First-principles data

r²SCAN predicts that potassium tantalate (Pm-3m) (cubic perovskite structure, in tension along [100], other stresses relaxed) has an E (small strain) of 442 GPa.
HSE06 gives Ti on Ga's site next to a vacancy of O in β-Ga2O3 (C2/m) (on the Ga site with 6 O neighbours at a mean 2.00 Å and the O site with 3 Ga neighbours at a mean 1.87 Å, net spin 0 μB at charge +1 and 1 μB at charge 0) (remark: the pair isn't bound at some charges; the host also self-traps holes; such energies were too low in their lab check) a vertical PL energy, valence band hole captured by the defect at q = 0 of 2.23 eV.
HISS predicts that a near-interface Si dangling-bond defect in HfO2/Si(001) (three Si neighbors) after substitution of B for the undercoordinated atom (0.7 Å into the Si from interface 2, the lower (001) face of Si against HfO2) (remark: one site in one model; the same calculation in HSE06 missed its lab check) has a 0/-1 CTL with respect to the VBM of Si of 1.07 eV.
r2SCAN on r2SCAN+rVV10 geometries gives one H2 molecule in amorphous-phase ZrSiO4 (at one cell's lowest site, centred 2.81 Å from the nearest atom of the undisturbed glass, closest contact H to O 2.61 Å) (remark: not checked against measurements; a learned potential made the glass) an insertion energy (from the gas phase, negative when bound) of -0.03 eV.
r2SCAN+rVV10 gives the reaction F* + H* → HF(g) (recombinative desorption) at the two atoms of one dimer (Ge-F and Ge-H) on otherwise Cl-terminated Si(001)-(2×1) (2.36 nm² cell) (remark: its k-points omit Γ, so the gap may be too wide) an E_LUMO of the reacted slab vs. vacuum (any gas-phase product removed) of -4.98 eV.
r2SCAN with semicore states predicts that the 108 O atoms in amorphous ternary oxide containing indium and gallium in a mole ratio of 1 to 1 (defect-free, quenched sample 5) (remark: such values missed their lab check; a learned potential made the glass) has a mean absolute ¹⁷O quadrupolar coupling constant C_Q over all sites of 4.38 MHz, an average magnitude of C_Q(¹⁷O) for the 80 O atoms bonded to 3 metals of 4.93 MHz and an average magnitude of C_Q(¹⁷O) for the 27 O atoms bonded to 4 metals of 2.85 MHz.
r2SCAN ΔSCF on r2SCAN+rVV10 geometries predicts that a Si atom (bonded to 3 H and N; one of 2 alike) of intact adsorbed trisilylamine on hydroxylated m-ZrO2(-111) at a bridging OH coverage of 4.5 nm⁻² (coverage 0.75 per nm²) (remark: not checked against measurements) has a Si 2p3/2 core-level shift (CLS) referenced to Si coordinated by 3 H and N in gas-phase SiH3(NSi2H6) of -1.63 eV, a ground-state (initial-state) contribution to the Si 2p3/2 CLS relative to Si bonded to 3 H and N in gas-phase SiH3(NSi2H6) of -0.25 eV and a ΔEFS(Si 2p3/2) vs. Si(3 H, N) in SiH3(NSi2H6)(g) of -1.38 eV.
G0W0@ωB97X-D3(BJ)//ωB97X-D3(BJ) gives gaseous GaMeEt (name: ethyl(methyl)gallium) (remark: not checked against measurements) an ionization energy of occupied level 7, counted from the highest, degenerate levels grouped of 13.4 eV, an ionization energy of occupied level 8, counted from the highest, degenerate levels grouped of 13.9 eV, an ionization energy of occupied level 9, counted from the highest, degenerate levels grouped of 14.6 eV, an ionization energy of occupied level 10, counted from the highest, degenerate levels grouped of 15.2 eV, an ionization energy of occupied level 11, counted from the highest, degenerate levels grouped of 20.0 eV and an ionization energy of occupied level 12, counted from the highest, degenerate levels grouped of 21.9 eV.
rev-vdW-DF2//r2SCAN+rVV10 gives the etch step (*O)Si(OH)3 + H2O(g) → *OH + Si(OH)4(g) (H2O breaking the last Si-O back bond, with a neighbouring group of the surface as the proton's relay; once the site has reacted with 1 H2O) on OH-terminated a-SiO2, 4.1 OH/nm² (at a site where one Si atom starts bonded to O at 1.61, O at 1.62, O at 1.63, O at 1.64 Å, 1.45 nm² cell) (remark: not checked against measurements; one patch of a glass that a learned potential made; one site of one small amorphous model; the surface is metastable, as it has a lower form) an adsorption energy of the unreacted molecule (negative = exothermic) of -0.74 eV.
RPBE//rev-vdW-DF2 predicts that the reaction 1/2 [Cu(iPr-amd)]2(g) + 2 Al(CH3)3(g) → CuAl(s) + Al(iPr-amd)(CH3)2(g) + 4 CH3(g) (iPr-amd: N,N'-diisopropylacetamidinate) (remark: this method missed its lab check, putting depositions too far uphill) has an electronic energy of reaction of 4.36 eV, a reaction free energy ΔG(T = 200 °C, pi = 1 bar for each gas) of 2.49 eV, a reaction free energy ΔG(T = 300 °C, pi = 1 bar for each gas) of 2.16 eV and a reaction free energy ΔG(T = 400 °C, pi = 1 bar for each gas) of 1.84 eV.
PBEsol predicts that the band of the torsion of SH bonded to Zn (mixed with the torsion of SH2 bonded to Zn; one mode per cell) at the reacting site before the step S-H* + HfCl4 → S-HfCl3* + HCl on cubic (zinc-blende) ZnS(110) with H2S adsorbed two-thirds molecularly and one-third dissociatively as SH and H, at one molecule per surface Zn site (1.2 nm² cell) (remark: not checked against measurements; less sure, as it couples to atoms that were held; rough, from few k-points) has an in-plane infrared intensity Ix + Iy per cell of 12 km/mol.
HSE06 predicts that a vanadium-on-zinc substitution in B4 zinc oxide (charge +1, 2 unpaired electrons) has an on-site force constant of V along the softest direction of 18.1 eV/Å², an intermediate principal value of the onsite force-constant tensor Φii of the vanadium atom of 21.0 eV/Å² and an on-site IFC of V (stiffest axis) of 21.0 eV/Å².